Simulation summary

MgH12TeO9 (space group R3)
functional: MACE-MPA-0 (machine-learned potential)
elastic constant C44: 11.49 GPa
Poisson's ratio (Hill average): 0.262
longitudinal speed of sound in a polycrystal: 4.484 km/s
transverse speed of sound in a polycrystal: 2.546 km/s
elastic Debye temperature: 401.7 K